Computed values

## tetragonal MgZr2Al [#123]
HSE results
computed bandgap: 0.00 eV